First-principles data

- AsO5Ta in P4/n, no. 85, 600 K: r2SCAN lattice thermal conductivity along the a axis 5.2 W/mK, LTC along the b-axis 5.2 W/mK, lattice part of the thermal conductivity along c 5.0 W/mK
- SnGe2As3 in C2/m, at 600 K: r²SCAN+rVV10 κ_ph 5.0 W/mK, isotope-pure lattice thermal conductivity (LTC) 5.1 W/mK, phonon thermal conductivity for a grain size of 100 nm 3.1 W/mK, phonon thermal diffusivity D_ph 3.1 mm²/s, isochoric heat capacity per unit volume 1.62 MJ/(m³ K), anharmonic phonon linewidth as a percentage of phonon frequency (weighted by heat capacity) 1.2
- BaO7P2Zn in P-1, no. 2, 300 K: r2SCAN lattice thermal conductivity along the a axis 2.1 W/mK, LTC along the b-axis 1.1 W/mK, lattice part of the thermal conductivity along c 1.6 W/mK
- ZnMnTeO6 in P-31c, at 300 K: r²SCAN+U κ_ph 8.5 W/mK, isotope-pure lattice thermal conductivity (LTC) 8.6 W/mK, phonon thermal conductivity for a grain size of 100 nm 5.5 W/mK, phonon thermal diffusivity D_ph 3.1 mm²/s, isochoric heat capacity per unit volume 2.77 MJ/(m³ K), anharmonic phonon linewidth as a percentage of phonon frequency (weighted by heat capacity) 1.4
- Ni3O4 in Cmmm, at 600 K: r²SCAN+U lattice thermal conductivity along the a axis 7.5 W/mK, LTC along the b-axis 8.2 W/mK, lattice part of the thermal conductivity along c 16 W/mK
- hcp Co, 300 K: r2SCAN (remark: metallic, and in good metals electrons carry most of the heat; the lattice part leaves out scattering by electrons, so may be too high) lattice thermal conductivity along the a axis 25 W/mK, LTC along the b-axis 25 W/mK, lattice part of the thermal conductivity along c 21 W/mK [measured: thermal conductivity 100 W/(m K) (hcp), thermal conductivity 1.04 W/(cm K) (300 K)]
- NiCN2 in P63/mmc, at 300 K: r2SCAN κ_ph 17 W/mK, isotope-pure lattice thermal conductivity (LTC) 17 W/mK, phonon thermal conductivity for a grain size of 100 nm 11 W/mK, phonon thermal diffusivity D_ph 6.1 mm²/s, isochoric heat capacity per unit volume 2.79 MJ/(m³ K), anharmonic phonon linewidth as a percentage of phonon frequency (weighted by heat capacity) 1.7
- NiGa2GeO6 in C2/c, at 600 K: r²SCAN+U κ_ph 9.6 W/mK, isotope-pure lattice thermal conductivity (LTC) 9.7 W/mK, phonon thermal conductivity for a grain size of 100 nm 5.8 W/mK, phonon thermal diffusivity D_ph 2.6 mm²/s, isochoric heat capacity per unit volume 3.64 MJ/(m³ K), anharmonic phonon linewidth as a percentage of phonon frequency (weighted by heat capacity) 2.1
- F6SiZn in R-3, no. 148, 300 K: r2SCAN lattice thermal conductivity along the a axis 4.4 W/mK, LTC along the b-axis 4.4 W/mK, lattice part of the thermal conductivity along c 6.1 W/mK
- CoMg6O8Zn in P4/mmm, no. 123, 600 K: r²SCAN+U κ_ph 11 W/mK, isotope-pure lattice thermal conductivity (LTC) 11 W/mK, phonon thermal conductivity for a grain size of 100 nm 6.6 W/mK, phonon thermal diffusivity D_ph 2.8 mm²/s, isochoric heat capacity per unit volume 4.10 MJ/(m³ K), anharmonic phonon linewidth as a percentage of phonon frequency (weighted by heat capacity) 3.2
- Cs2Al2Sb2O7 in P-3m1, at 300 K: r2SCAN κ_ph 2.6 W/mK, isotope-pure lattice thermal conductivity (LTC) 2.6 W/mK, phonon thermal conductivity for a grain size of 100 nm 2.0 W/mK, phonon thermal diffusivity D_ph 1.6 mm²/s, isochoric heat capacity per unit volume 1.62 MJ/(m³ K), anharmonic phonon linewidth as a percentage of phonon frequency (weighted by heat capacity) 2.3
- Al7N8Sc in Cm, no. 8, 600 K: r2SCAN κ_ph 42 W/mK, isotope-pure lattice thermal conductivity (LTC) 42 W/mK, phonon thermal conductivity for a grain size of 100 nm 23 W/mK, phonon thermal diffusivity D_ph 13 mm²/s, isochoric heat capacity per unit volume 3.33 MJ/(m³ K), anharmonic phonon linewidth as a percentage of phonon frequency (weighted by heat capacity) 0.63
- Cs2O13P3Sb3 in P-1, no. 2, 300 K: r2SCAN lattice thermal conductivity along the a axis 0.53 W/mK, LTC along the b-axis 0.68 W/mK, lattice part of the thermal conductivity along c 0.49 W/mK
- S8V5 in C2/m, no. 12, 600 K: r2SCAN lattice thermal conductivity along the a axis 2.4 W/mK, LTC along the b-axis 3.4 W/mK, lattice part of the thermal conductivity along c 2.9 W/mK
- CrIn3O6 in R-3, no. 148, 300 K: r²SCAN+U lattice thermal conductivity along the a axis 15 W/mK, LTC along the b-axis 15 W/mK, lattice part of the thermal conductivity along c 12 W/mK
- Ca2NbO6W in P21/c, no. 14, 600 K: r²SCAN+U lattice thermal conductivity along the a axis 2.9 W/mK, LTC along the b-axis 2.8 W/mK, lattice part of the thermal conductivity along c 2.8 W/mK